{"formula": "O_i at the C49-TiSi2(010)/Si0.5Ge0.5(001) interface", "case": "2D concentration of 1.62×10¹⁴ atoms per cm²", "xc": "HSE06 hybrid DFT", "remark": "another sort of site lies lower; an idealized interface; the same calculation in r2SCAN failed its lab check", "energy of the interstitial configuration in the interior of the Si0.5Ge0.5 layer, measured from the primary interface site [eV]": 0.27, "energy of an interstitial at the interface relative to the main interface site [eV]": 0.00, "interstitial site energy inside C49-TiSi2, referenced to the main interface site [eV]": 2.64}
{"formula": "Cd in place of Ga or In at the interface of In0.5Ga0.5P on GaAs(001)", "case": "1.56×10¹⁴ per cm²", "xc": "HSE06 hybrid DFT", "energy difference ΔE (Ga site in the bulk-like region of GaAs minus main interfacial site) [eV]": 0.10, "ΔE (substituting for Ga in GaAs atomic layer 2, relative to the main interface site) [eV]": 0.04, "relative energy E_rel at the gallium site in the 1st atomic plane of In0.5Ga0.5P (main interface site taken as zero) [eV]": 0.00, "energy difference ΔE (Ga site in the bulk-like region of In0.5Ga0.5P minus main interfacial site) [eV]": 0.20}
{"formula": "gallium replacing silicon at the interface between Pt2Si(001) and Si(001)", "case": "2D concentration of 1.69×10¹⁴ atoms per cm²", "xc": "r2SCAN meta-GGA", "remark": "another sort of site lies lower; the contact is strongly strained; an idealized interface; this method failed its lab check", "E(Si site, interior of Si) − E(main interface site) [eV]": 0.67, "relative energy (Si site in the 7th atomic layer of Si vs. main interface site) [eV]": 0.58, "site energy when replacing a host atom in the third silicon atomic layer, with the main interface site taken as zero [eV]": 0.27, "E(Si site, 2nd atomic layer of Si) − E(main interface site) [eV]": 0.30, "relative energy E_rel on a lattice site in the 1st atomic plane of Si (main interface site taken as zero) [eV]": 0.11, "relative energy E_rel at the silicon site in the 1st atomic plane of Pt2Si (main interface site taken as zero) [eV]": 0.00}
{"formula": "indium replacing silicon at the interface between PtSi(001) and Si(001)", "case": "2D concentration of 0.84×10¹⁴ atoms per cm²", "xc": "r2SCAN meta-GGA", "remark": "an idealized interface; this method failed its lab check", "energy difference ΔE (Si site in the bulk-like region of PtSi minus main interfacial site) [eV]": 0.53}
{"formula": "Al0.25Ga0.75As/GaAs(001) heterojunction with an interfacial Cu interstitial", "case": "2D concentration of 1.56×10¹⁴ atoms per cm²", "xc": "HSE06 hybrid DFT", "energy of the interstitial configuration in the interior of the GaAs layer, measured from the primary interface site [eV]": 0.09, "energy of an interstitial at the interface relative to the main interface site [eV]": 0.00, "energy of the interstitial configuration in the interior of the Al0.25Ga0.75As layer, measured from the primary interface site [eV]": 0.00}
{"formula": "Se_P at the TiN(001)/InP(001) interface", "case": "2D concentration of 1.43×10¹⁴ atoms per cm²", "xc": "HSE06 hybrid DFT", "remark": "a lone dopant may differ; an idealized interface; the same calculation in r2SCAN failed its lab check on Si and Ge", "energy difference ΔE (P site in the bulk-like region of InP minus main interfacial site) [eV]": 1.37, "E_rel (replacing P, InP atomic layer 3, ref. main interface site) [eV]": 0.88, "relative energy E_rel at the phosphorus site in the 1st atomic plane of InP (main interface site taken as zero) [eV]": 0.00}
{"formula": "La substituting for Ni at the NiSi0.5Ge0.5(10-1)/Si0.5Ge0.5(111) interface", "case": "2D concentration of 1.88×10¹⁴ atoms per cm²", "xc": "r2SCAN meta-GGA", "remark": "another sort of site lies lower; a lone dopant may differ; an idealized interface; this method failed its lab check", "substitutional site energy on the Ni site at the interface, relative to the main interface site [eV]": 0.37, "substitutional site energy on the Ge site at the interface, relative to the main interface site [eV]": 0.03, "ΔE (substituting for Ni in NiSi0.5Ge0.5 atomic layer 2, relative to the main interface site) [eV]": 0.00, "energy difference ΔE (Ni site in the bulk-like region of NiSi0.5Ge0.5 minus main interfacial site) [eV]": 3.36, "energy difference ΔE (Ge site in the bulk-like region of NiSi0.5Ge0.5 minus main interfacial site) [eV]": 2.66}
{"formula": "Sn substituting for Ge at the NiGe(212)/Ge(001) interface", "case": "2D concentration of 1.55×10¹⁴ atoms per cm²", "xc": "HSE06 hybrid DFT", "remark": "the contact is strongly strained; an idealized interface; the same calculation in r2SCAN failed its lab check", "E(Ge site, interior of Ge) − E(main interface site) [eV]": 0.41, "site energy when replacing a host atom in the third germanium atomic layer, with the main interface site taken as zero [eV]": 0.13, "E(Ge site, 2nd atomic layer of Ge) − E(main interface site) [eV]": 0.02, "relative energy E_rel on a lattice site in the 1st atomic plane of Ge (main interface site taken as zero) [eV]": 0.00, "energy difference ΔE (Ge site in the bulk-like region of NiGe minus main interfacial site) [eV]": 0.36}
{"formula": "Se_As at the Pt(001)/GaAs(001) interface", "case": "2D concentration of 1.56×10¹⁴ atoms per cm²", "xc": "r2SCAN meta-GGA", "remark": "a lone dopant may differ; an idealized interface; this method failed its lab check on Si and Ge", "energy difference ΔE (As site in the bulk-like region of GaAs minus main interfacial site) [eV]": 1.20, "relative energy when substituting for As in the 8th GaAs atomic layer (main interface site = 0) [eV]": 0.89, "energy on the As site in the fourth atomic layer of GaAs relative to the main interface site [eV]": 0.38, "ΔE (substituting for As in GaAs atomic layer 2, relative to the main interface site) [eV]": 0.00}
{"formula": "Mo(110) contact on 4H-SiC(0001) with Si replaced by P at the interface", "case": "2D concentration of 1.22×10¹⁴ atoms per cm²", "xc": "r2SCAN meta-GGA", "remark": "a lone dopant may differ; an idealized interface; this method failed its lab check on Si and Ge", "energy cost of moving the impurity from the main interface site to an Si site deep inside the 4H polytype of SiC [eV]": 1.92, "energy difference between the impurity on an Si site in the fifth atomic layer of 4H-SiC and at the main interface site, E_layer 5 − E_interface [eV]": 1.28, "relative energy of the substitutional impurity on the Si site in the third atomic layer of 4H-SiC, referenced to the main interface site [eV]": 0.76, "ΔE for Si-site substitution in atomic layer 1 of 4H-SiC, referenced to the main interface site [eV]": 0.00}
{"formula": "Sc_Al or Sc_Ga at the Al0.25Ga0.75As/GaAs(001) interface", "case": "2D concentration of 1.56×10¹⁴ atoms per cm²", "xc": "HSE06 hybrid DFT", "energy difference ΔE (Ga site in the bulk-like region of GaAs minus main interfacial site) [eV]": 0.05, "relative energy E_rel at the gallium site in the 1st atomic plane of GaAs (main interface site taken as zero) [eV]": 0.02, "ΔE (substituting for Ga in Al0.25Ga0.75As atomic layer 2, relative to the main interface site) [eV]": 0.00, "energy difference ΔE (Ga site in the bulk-like region of Al0.25Ga0.75As minus main interfacial site) [eV]": -0.01}
{"formula": "B_Al or B_Ga at the AlN/GaN(0001) interface", "case": "2D concentration of 2.85×10¹⁴ atoms per cm²", "xc": "HSE06 hybrid DFT", "energy difference ΔE (Ga site in the bulk-like region of GaN minus main interfacial site) [eV]": 0.00, "E_rel (replacing Ga, GaN atomic layer 3, ref. main interface site) [eV]": 0.00, "relative energy E_rel at the gallium site in the 1st atomic plane of GaN (main interface site taken as zero) [eV]": 0.00, "energy difference ΔE (Al site in the bulk-like region of AlN minus main interfacial site) [eV]": 0.12}